[ωB97M-V/SMD//B3LYP-D4] Ga–N bond oxidation in GaCl2(H2O)-NH2 (GaN cluster model) by aqueous Br2, 3 extra explicit H2O, [etchant] = 1 M, multistep oxidation pathway (remark: this method missed its lab check; includes the metal's uptake of water; the metal may hold too few waters): ΔEel(separated reactants → reactant complex) = -36.5 kJ/mol, electronic energy of the first intermediate relative to the separated reactants (with the bond whole and no new group other than water on the metal) = -24.3 kJ/mol, electronic energy of the second intermediate relative to the separated reactants (with the bond whole and no new group other than water on the metal after the oxidant has split) = -50.8 kJ/mol, electronic energy of the third transition state (formation of the Ga–Br bond) with respect to the isolated reactants = -33.5 kJ/mol, electronic energy of the third intermediate relative to the separated reactants (with the bond whole and a new group other than water on the metal after the oxidant has split) = -37.8 kJ/mol, electronic energy change from the isolated reactants to the product complex = -43.5 kJ/mol
[ωB97M-V/SMD//B3LYP-D4] Si–N bond cleavage in the silicon oxynitride cluster model Si(OSiH3)2(NH2)-NHSiH3 by H3PO4 together with H3O⁺ in aqueous solution, associative mechanism, 3 additional explicit waters, preformed etchant complex at 1 mol/L (remark: this method missed its lab check): ΔEel(separated reactants → reactant complex) = -92.3 kJ/mol, electronic energy of the first saddle point (Si–O bond formation) measured from the separated reactants = -85.7 kJ/mol, electronic energy of adduct IM1 with respect to the separated reactants = -107.8 kJ/mol, electronic energy of the second saddle point (H transfer) relative to the separated-reactant asymptote = -89.4 kJ/mol, relative electronic energy of the second intermediate (adduct, separated reactants set to zero) = -136.1 kJ/mol, electronic energy of TS3 (Si-N bond cleavage) relative to the separated reactants = -107.1 kJ/mol
[ωB97M-V/SMD//B3LYP-D4] the aqueous cleavage of the Si-O bond of SiF3-OSi(OH)3 (a cluster model of SiO2) by HF2⁻, 4 further explicit waters, etchant at 1 mol/L, associative path (remark: this method missed its lab check): ΔEel(separated reactants → reactant complex) = -52.5 kJ/mol, electronic energy of the first transition state (Si–F bond formation with hydrogen transfer) with respect to the isolated reactants = -58.8 kJ/mol, electronic energy of adduct IM1 with respect to the separated reactants = -112.9 kJ/mol, ΔEel of the second saddle point vs. separated reactants, Si-F forms and H transfer = -94.6 kJ/mol, relative electronic energy of the second intermediate (adduct, separated reactants set to zero) = -123.1 kJ/mol, ΔEel of the H-transfer transition state TS3 vs. separated reactants = -125.6 kJ/mol
[ωB97M-V/SMD//B3LYP-D4] the aqueous cleavage of the Si-Ge bond of SiH2(GeH3)-GeH3 (a cluster model of SiGe) by HF, 1 further explicit water, etchant at 1 mol/L, associative path (remark: this method missed its lab check): ΔEel(separated reactants → reactant complex) = -13.5 kJ/mol, ΔE_elec of the intermediate (adduct) vs. separated reactants = 83.0 kJ/mol, ΔE(TS2, Si–Ge cleavage + H transfer) vs. separated reactants = 90.5 kJ/mol
[ωB97M-V/SMD//B3LYP-D4] Si-H oxidation in Si(SiH3)2F-H by H2O2 with F⁻ in water (Si cluster model), extra explicit H2O: 3, etchant: 1 M and preassociated, oxidation: multistep (remark: this method missed its lab check): ΔEel(separated reactants → reactant complex) = -32.3 kJ/mol, ΔE_elec of the intermediate (adduct) vs. separated reactants = -34.2 kJ/mol, SCF energy of TS2 relative to the separated reactants, H-O bond making, Si-H and O-O bond rupture with H transfer = 36.5 kJ/mol, electronic energy change from the isolated reactants to the product complex = -506.5 kJ/mol
[ωB97M-V/SMD//B3LYP-D4] cleavage of the Si–Si bond in the Si cluster model Si(SiH3)(OH)2-SiH3 by aqueous HF2⁻, 2 additional explicit water molecules, 1 M etchant, associative mechanism (remark: this method missed its lab check): ΔEel(separated reactants → reactant complex) = -45.3 kJ/mol, electronic energy change from the isolated reactants to the first TS (silicon–fluorine bond formation and 2 hydrogen transfers) = -6.7 kJ/mol, electronic energy of adduct IM1 with respect to the separated reactants = -33.0 kJ/mol, ΔE‡_elec (separated reactants → TS2, Si–Si bond rupture) = -6.0 kJ/mol, electronic energy of the second intermediate (bond cleaved, new group on the central atom) relative to the separated reactants = -17.8 kJ/mol, ΔE‡ of TS3 for 3 H transfers, measured from the separated reactants = -11.7 kJ/mol
[ωB97M-V/SMD//B3LYP-D4] the aqueous cleavage of the Si-N bond of Si(OH)3-NH2 (a cluster model of silicon nitride) by water (helped by H2SO4), 3 further explicit waters, etchant at 1 mol/L, its parts already together, associative path (remark: this method missed its lab check): ΔEel(separated reactants → reactant complex) = -88.0 kJ/mol
[ωB97M-V/SMD//B3LYP-D4] the aqueous oxidation of the Si-Ge bond of Si(GeH3)3-GeH3 (a cluster model of SiGe) by H2O2 with HF, 3 further explicit waters, etchant at 1 mol/L, its parts already together, one-step oxidation (remark: this method missed its lab check): ΔEel(separated reactants → reactant complex) = -27.0 kJ/mol, electronic energy of the transition state relative to the separated reactants (Si-O forms, Ge-O forms, Si-Ge breaks, O-O breaks and 4 H transfers) = 97.0 kJ/mol, electronic energy change from the isolated reactants to the product complex = -441.5 kJ/mol
[ωB97M-V/SMD//B3LYP-D4] the aqueous cleavage of the Si-O bond of Si(NH2)3-OSiH3 (a cluster model of silicon oxynitride) by HF2⁻ with NH4⁺, 3 further explicit waters, etchant at 1 mol/L, its parts already together, associative path (remark: this method missed its lab check): ΔEel(separated reactants → reactant complex) = -52.7 kJ/mol, electronic energy of the first saddle point (Si–F bond formation) measured from the separated reactants = -46.1 kJ/mol, electronic energy of adduct IM1 with respect to the separated reactants = -107.1 kJ/mol, electronic energy of the second saddle point (H transfer) relative to the separated-reactant asymptote = -83.8 kJ/mol, relative electronic energy of the second intermediate (adduct, separated reactants set to zero) = -102.8 kJ/mol, apparent electronic barrier of the third transition state from the separated reactants, Si-O forms and H transfer = -71.8 kJ/mol
[ωB97M-V/SMD//B3LYP-D4] Si(OH)F2-CH2SiH3 Si-C bond oxidation by aqueous H2O2 with F⁻, cluster model of SiC or SiCO, extra explicit H2O: 3, etchant: 1 M and preassociated, oxidation: multistep (remark: this method missed its lab check): ΔEel(separated reactants → reactant complex) = -42.0 kJ/mol, electronic energy of the first saddle point (Si–F bond formation) measured from the separated reactants = -37.3 kJ/mol, electronic energy of adduct IM1 with respect to the separated reactants = -68.1 kJ/mol, electronic energy of the second transition state relative to the separated reactants (Si-O forms and 3 H transfers) = 18.1 kJ/mol, relative electronic energy of the second intermediate (adduct, separated reactants set to zero) = -35.4 kJ/mol, electronic energy change from the isolated reactants to the product complex = -393.3 kJ/mol
[ωB97M-V/SMD//B3LYP-D4] aqueous scission of the indium–nitrogen bond in InF2(H2O)-NHIn(OH)2(H2O) (a molecular model for InN) by HF in the presence of H3O⁺, reactants plus 3 explicit H2O, preformed etchant complex conc. 1 M, incoming group attaches to the metal first (remark: this method missed its lab check; includes the metal's uptake of water; the metal may hold too few waters; forms with a further bridge, which can be much lower, were left out): ΔEel(separated reactants → reactant complex) = -211.3 kJ/mol, electronic energy of the first saddle point (In–F bond formation) measured from the separated reactants = -193.5 kJ/mol, ΔE_elec (separated reactants → INT, bond intact, new metal-bound group other than H2O) = -230.0 kJ/mol, electronic energy of transition state 2, where the indium–nitrogen bond breaks and 2 hydrogen transfers occur, relative to infinitely separated reactants = -150.0 kJ/mol, electronic energy change from the isolated reactants to the product complex = -230.0 kJ/mol
[ωB97M-V/SMD//B3LYP-D4] the aqueous cleavage of the Ga-N bond of Ga(OH)2(H2O)-NH2 (a cluster model of GaN) by H3PO4, 3 further explicit waters, etchant at 1 mol/L, a path on which the metal first binds the new group (remark: this method missed its lab check; includes the metal's uptake of water; the metal may hold too few waters): ΔEel(separated reactants → reactant complex) = -84.9 kJ/mol, electronic energy of the first saddle point (Ga–O bond formation) measured from the separated reactants = -66.1 kJ/mol
[ωB97M-V/SMD//B3LYP-D4] aqueous cleavage of the Si-O bond of Si(OSi(OH)3)F2-OSi(OH)3 (a cluster model of SiO2) by water (helped by H3PO4), 3 additional explicit water molecules, 1 M etchant, associative mechanism (remark: this method missed its lab check): ΔEel(separated reactants → reactant complex) = -71.4 kJ/mol, electronic energy of the first saddle point (Si–O bond formation) measured from the separated reactants = -40.0 kJ/mol, electronic energy of adduct IM1 with respect to the separated reactants = -49.2 kJ/mol, electronic energy of the second saddle point (H transfer) relative to the separated-reactant asymptote = -22.3 kJ/mol, relative electronic energy of the second intermediate (adduct, separated reactants set to zero) = -24.4 kJ/mol, ΔEel of the H-transfer transition state TS3 vs. separated reactants = -21.1 kJ/mol
[ωB97M-V/SMD//B3LYP-D4] aqueous cleavage of the Si-Si bond of Si(NH2)3-SiH3 (a cluster model of silicon-rich nitride) by F⁻, 3 additional explicit water molecules, 1 M etchant, associative mechanism (remark: this method missed its lab check): ΔEel(separated reactants → reactant complex) = -43.8 kJ/mol, electronic energy of the first saddle point (Si–F bond formation) measured from the separated reactants = -17.5 kJ/mol, electronic energy of adduct IM1 with respect to the separated reactants = -40.5 kJ/mol, ΔE‡_elec (separated reactants → TS2, Si–Si bond rupture) = -10.6 kJ/mol, electronic energy of the second intermediate (bond cleaved, new group on the central atom) relative to the separated reactants = -42.9 kJ/mol, ΔEel of the H-transfer transition state TS3 vs. separated reactants = -6.4 kJ/mol
[ωB97M-V/SMD//B3LYP-D4] aqueous Zn(OH)(H2O)2-SeH + H3PO4 reaction (Zn–Se cleavage, ZnSe cluster model), 3 additional explicit water molecules, 1 M etchant, pathway in which the metal first binds the incoming group (remark: this method missed its lab check; includes the metal's uptake of water; the metal may hold too few waters): ΔEel(separated reactants → reactant complex) = -128.7 kJ/mol, electronic energy of the first saddle point (Zn–O bond formation) measured from the separated reactants = -109.1 kJ/mol, ΔE_elec (separated reactants → INT, bond intact, new metal-bound group other than H2O) = -133.7 kJ/mol, electronic energy change from the isolated reactants to transition state 2 (Zn-Se bond dissociation) = -82.1 kJ/mol, electronic energy change from the isolated reactants to the product complex = -101.6 kJ/mol
[ωB97M-V/SMD//B3LYP-D4] cleavage of the Sn–O bond by aqueous HF2⁻ in the Sn(OH)-OSnOH cluster model of SnO, 3 additional explicit water molecules, 1 M etchant, pathway in which the metal first binds the incoming group (remark: this method missed its lab check; includes the metal's uptake of water; the metal may hold too few waters; forms with a further bridge, which can be much lower, were left out): ΔEel(separated reactants → reactant complex) = -148.6 kJ/mol, electronic energy of the first transition state (Sn–F bond formation with hydrogen transfer) with respect to the isolated reactants = -120.3 kJ/mol, relative electronic energy of IM1 with the bond uncleaved and a new non-water group on the metal center (separated reactants as zero) = -164.4 kJ/mol, electronic energy of the second transition state relative to the separated reactants (Sn-F forms and Sn-O breaks) = -149.2 kJ/mol, IM2 electronic energy vs. isolated reactants (non-water ligand added to metal, target bond unbroken) = -191.6 kJ/mol, electronic energy change from the isolated reactants to the product complex = -163.9 kJ/mol
[ωB97M-V/SMD//B3LYP-D4] acetic-acid-assisted wet-etch step in which water cleaves the Si-O bond of SiF3-OSiH3, a cluster representing SiO2, 3 additional explicit water molecules, 1 M etchant, associative mechanism (remark: this method missed its lab check): ΔEel(separated reactants → reactant complex) = -32.2 kJ/mol, electronic energy of adduct IM1 with respect to the separated reactants = -50.0 kJ/mol, E_elec of the Si–O bond-forming transition state TS2 relative to the sum of the isolated reactant energies = -33.9 kJ/mol, relative electronic energy of the second intermediate (adduct, separated reactants set to zero) = -67.1 kJ/mol, ΔE‡ of TS3 for 2 H transfers, measured from the separated reactants = -33.9 kJ/mol, ΔE_elec of the adduct intermediate Int3 vs. separated reactants = -53.0 kJ/mol
[ωB97M-V/SMD//B3LYP-D4] aqueous cleavage of the Si-O bond of SiF-O at a bridgehead of the cage Si(OSiH2O)3SiH (a cluster model of SiO2) by HF2⁻, 3 additional explicit water molecules, 1 M etchant, associative mechanism (remark: this method missed its lab check): ΔEel(separated reactants → reactant complex) = -30.9 kJ/mol, electronic energy of the first saddle point (Si–F bond formation) measured from the separated reactants = -23.5 kJ/mol, ΔE_elec of the intermediate (adduct) vs. separated reactants = -55.9 kJ/mol, ΔE(TS2, Si–O cleavage + H transfer) vs. separated reactants = -29.2 kJ/mol, electronic energy change from the isolated reactants to the product complex = -96.0 kJ/mol
[ωB97M-V/SMD//B3LYP-D4] hydrolytic Si–O bond scission of Si(OH)2F-OH by H3O⁺ in aqueous acid, 3 additional explicit water molecules, 1 M etchant, associative mechanism (remark: this method missed its lab check; probably too high, as the hydronium must stay beside the bond): ΔEel(separated reactants → reactant complex) = -42.8 kJ/mol, electronic energy of the first saddle point (Si–O bond formation) measured from the separated reactants = -17.3 kJ/mol, electronic energy of adduct IM1 with respect to the separated reactants = -24.5 kJ/mol, electronic energy of the second saddle point (H transfer) relative to the separated-reactant asymptote = -8.5 kJ/mol, relative electronic energy of the second intermediate (adduct, separated reactants set to zero) = -12.7 kJ/mol, ΔEel of the H-transfer transition state TS3 vs. separated reactants = -9.2 kJ/mol
[ωB97M-V/SMD//B3LYP-D4] oxidation by aqueous H2O2 plus HCl of the Si-Si back bond of SiF2-Si on an edge of an H-capped Si10 cluster ((100) model), extra explicit H2O: 3, etchant: 1 M and preassociated, oxidation: multistep (remark: this method missed its lab check): ΔEel(separated reactants → reactant complex) = -20.7 kJ/mol, electronic energy of the first transition state (Si–O bond formation with hydrogen transfer) with respect to the isolated reactants = -8.5 kJ/mol, ΔE_elec of the intermediate (adduct) vs. separated reactants = -10.8 kJ/mol, electronic energy of the second transition state relative to the separated reactants (2 Si-O bonds form, Si-Si breaks, O-O breaks and H transfer) = 12.3 kJ/mol, electronic energy change from the isolated reactants to the product complex = -557.6 kJ/mol
[ωB97M-V/SMD//B3LYP-D4] aqueous Si-N scission of Si(NHSiH3)2(NH2)-NHSiH3 (SiN cluster model) by 2 HF, associative mechanism, 3 additional explicit waters, preformed etchant complex at 1 mol/L (remark: this method missed its lab check): ΔEel(separated reactants → reactant complex) = -78.1 kJ/mol, electronic energy of the first transition state (Si–F bond formation with hydrogen transfer) with respect to the isolated reactants = -62.6 kJ/mol, electronic energy of adduct IM1 with respect to the separated reactants = -121.5 kJ/mol, ΔE(TS2, 2 H transfers) relative to separated reactants = -102.6 kJ/mol, relative electronic energy of the second intermediate (adduct, separated reactants set to zero) = -133.8 kJ/mol, electronic energy of TS3 (Si-N bond cleavage) relative to the separated reactants = -91.9 kJ/mol
[ωB97M-V/SMD//B3LYP-D4] Si–N bond cleavage in the silicon oxynitride cluster model Si(OSiH3)(NH2)2-NHSiH3 by H3PO4 together with H3O⁺ in aqueous solution, associative mechanism, 3 additional explicit waters, preformed etchant complex at 1 mol/L (remark: this method missed its lab check): ΔEel(separated reactants → reactant complex) = -97.1 kJ/mol, electronic energy of the first saddle point (Si–O bond formation) measured from the separated reactants = -94.1 kJ/mol, electronic energy of adduct IM1 with respect to the separated reactants = -165.5 kJ/mol, E_elec of the Si–O bond-forming transition state TS2 relative to the sum of the isolated reactant energies = -133.7 kJ/mol, relative electronic energy of the second intermediate (adduct, separated reactants set to zero) = -163.5 kJ/mol, ΔEel of the H-transfer transition state TS3 vs. separated reactants = -152.7 kJ/mol
[ωB97M-V/SMD//B3LYP-D4] cleavage of the Si–O bond by aqueous OH⁻ in the SiF3-OSiH3 cluster model of SiO2, 6 additional explicit water molecules, 1 M etchant, associative mechanism (remark: this method missed its lab check): ΔEel(separated reactants → reactant complex) = -30.1 kJ/mol, electronic energy of adduct IM1 with respect to the separated reactants = -151.6 kJ/mol, E_elec of the Si–O bond-forming transition state TS2 relative to the sum of the isolated reactant energies = -122.2 kJ/mol, relative electronic energy of the second intermediate (adduct, separated reactants set to zero) = -136.3 kJ/mol, ΔE‡ of TS3 for 2 H transfers, measured from the separated reactants = -95.9 kJ/mol, ΔE_elec of the adduct intermediate Int3 vs. separated reactants = -102.5 kJ/mol
[ωB97M-V/SMD//B3LYP-D4] oxidation of the Si-Si bond in the silicon cluster model Si(SiH3)2F-SiH3 by aqueous H2O2/HF, extra explicit H2O: 3, etchant: 1 M and preassociated, oxidation: multistep (remark: this method missed its lab check): ΔEel(separated reactants → reactant complex) = -33.8 kJ/mol, electronic energy of the first transition state (Si–O bond formation with hydrogen transfer) with respect to the isolated reactants = -2.6 kJ/mol, ΔE_elec of the intermediate (adduct) vs. separated reactants = -6.1 kJ/mol, electronic energy of the second transition state relative to the separated reactants (Si-O forms, Si-Si breaks, O-O breaks and 3 H transfers) = 33.8 kJ/mol, electronic energy change from the isolated reactants to the product complex = -570.4 kJ/mol